Calculations on the tetragonal ordered Ta2W0.5Mo0.5 (110) surface (P4/mmm) (4.5 Å thick layer) with DFT (PBEsol) (remark: doubtful) yield a density of states within about 0.2 eV of the Fermi level of 1.319 states/eV per atom. With r2SCAN meta-GGA, we obtain for the (100) surface of Zr2Ta3Ge4 (P21/c) (13.0 Å film) a density of states within about 0.2 eV of the Fermi level of 0.410 states/eV per atom. With DFT (PBEsol), we obtain for the orthorhombic GaNiPt4 (100) surface (Cmmm) (7.8 Å thick layer) a density of states within about 0.2 eV of the Fermi level of 0.988 states/eV per atom, a spin polarisation near the Fermi level of -11.19 % and a largest spin moment on one atom of 0.521 μB. Calculations on the tetragonal Mo3Nb2Ti (101) surface (P4/mmm) (12.0 Å thick layer) with MS-B86bl yield a density of states within about 0.2 eV of the Fermi level of 1.073 states/eV per atom. Calculations on a (100) thin film of Ag5Pt2 (film thickness ~9 Å, {310}-oriented with respect to the parent cubic axes, Hg in place of the outermost Ag) with DFT-LDA (remark: doubtful) yield a density of states within about 0.2 eV of the Fermi level of 0.448 states/eV per atom. With DFT (PBEsol), we obtain for the rhombohedral Cr6Ti7 (10-11) surface (R-3m) (4.1 Å thick layer) a density of states within about 0.2 eV of the Fermi level of 1.692 states/eV per atom. Calculations on the cubic GaPtCoSc (110) surface (F-43m) (8.7 Å thick layer) with mTASK yield a density of states within about 0.2 eV of the Fermi level of 0.293 states/eV per atom, a spin polarisation near the Fermi level of -0.19 % and a largest spin moment on one atom of 1.757 μB. With DFT (PBEsol), we obtain for the rhombohedral Ni3Se2 (0001) surface (19.0 Å thick layer) a density of states within about 0.2 eV of the Fermi level of 0.620 states/eV per atom. Calculations on the (0001) surface of Ni3In (P63/mmc) (8.3 Å film) with HSE06 hybrid DFT yield a density of states within about 0.2 eV of the Fermi level of 0.289 states/eV per atom, a spin polarisation near the Fermi level of -10.92 % and a largest spin moment on one atom of 0.967 μB. Calculations on the tetragonal AlCo2Mo (110) surface (P4/mmm) (7.6 Å thick layer) with HSE06 hybrid DFT yield a density of states within about 0.2 eV of the Fermi level of 0.507 states/eV per atom. Calculations on the orthorhombic ordered Sb2Se0.5Te2.5 (100) surface (Imm2) (4.3 Å thick layer) with HSE06 hybrid DFT (remark: doubtful) yield a density of states within about 0.2 eV of the Fermi level of 0.277 states/eV per atom. Calculations on the (110) surface of HfTi2V2N5 (I4/mmm) (8.5 Å film) with WC yield a density of states within about 0.2 eV of the Fermi level of 0.562 states/eV per atom. Calculations on the tetragonal Ag5Se4 (001) surface (I4/m) (8.6 Å thick layer) with vdW-DF-C09 (remark: doubtful) yield a density of states within about 0.2 eV of the Fermi level of 0.391 states/eV per atom. With optB88-vdW, we obtain for the hexagonal IrLaSb (10-10) surface (P-62m) (19.4 Å thick layer) a density of states within about 0.2 eV of the Fermi level of 0.499 states/eV per atom. Calculations on α-NiS with DFT (PBEsol) yield a density of states within about 0.2 eV of the Fermi level of 0.626 states/eV per atom. With HSE06 hybrid DFT, we obtain for the (100) surface of CaCu2Al2 (I4/mmm) (6.2 Å film) (remark: doubtful) a density of states within about 0.2 eV of the Fermi level of 0.412 states/eV per atom. With HSE06 hybrid DFT, we obtain for the monoclinic MoTa (100) surface (C2/m) (7.9 Å thick layer) (remark: doubtful) a density of states within about 0.2 eV of the Fermi level of 0.451 states/eV per atom. With DFT (PBEsol), we obtain for the orthorhombic ordered InP0.5Sb0.5 (110) surface (Amm2) (9.1 Å thick layer) a density of states within about 0.2 eV of the Fermi level of 0.289 states/eV per atom. With HISS, we obtain for the hexagonal RuSrGe3 (11-20) surface (P63/mmc) (9.2 Å thick layer) a density of states within about 0.2 eV of the Fermi level of 0.356 states/eV per atom. With MS0, we obtain for trigonal Al2MoTi3 (P-3m1) a density of states within about 0.2 eV of the Fermi level of 0.378 states/eV per atom. With HSE06 hybrid DFT, we obtain for the (110) surface of Zr8N2O3 (C2/m) (5.5 Å film) a density of states within about 0.2 eV of the Fermi level of 0.538 states/eV per atom. With optB88-vdW, we obtain for a (100) film of AuGeTe4 (about 10 Å thick (on the ordered crystal's own axes), with S for the outermost Te) (remark: doubtful) a density of states within about 0.2 eV of the Fermi level of 0.436 states/eV per atom. Calculations on the tetragonal Zn4Ag3Rh (110) surface (P4/mmm) (10.8 Å thick layer) with r2SCAN meta-GGA (remark: doubtful) yield a density of states within about 0.2 eV of the Fermi level of 0.319 states/eV per atom. With DFT (PBEsol), we obtain for hexagonal SnRh3 (P63/mmc) a density of states within about 0.2 eV of the Fermi level of 0.827 states/eV per atom.